compound	system	method	remark	minimum Hf–O bond length [Å]	longest Hf–O bond length [Å]
hydroxylated monoclinic HfO2(-111) surface (2.3 terminal OH/nm², 2.3 bridging OH/nm²)	surface Hf atom (bonded to 7 O; 1.6 Å below the adsorbate-free surface's top heavy atom) beside reacted HF (split into F (on Hf) and H (on O)), coverage 0.76 per nm²	r2SCAN+rVV10	other products may be lower	2.05	2.27